Computed values

r2SCAN+U predicts that ordered W<sub>0.5</sub>Mo<sub>0.5</sub>O<sub>3</sub> [Fm-3m] has an energy of formation of -1.97 eV/atom. r2SCAN+rVV10 gives the strontium lead oxide SrPbO<sub>2</sub> [P2<sub>1</sub>/m] an energy of formation of -2.13 eV/atom.